Simulation summary

| crystal | space group | theory | mass per unit volume [g/cm³] | energy above the convex hull of competing phases [meV atom⁻¹] | cohesive energy E_c [eV atom⁻¹] | total density of states (TDOS) at E_F [per eV per atom] |
|---|---|---|---|---|---|---|
| ScMnCo4Al2 | I41/amd | DFT-r2SCAN | 6.53 | 36 | 4.54 | 0.34 |